{"compound": "Mg4VSbAs6", "space_group": "Cm", "method": "DFT (r2SCAN)", "V/N [Å³ per atom]": 26.3}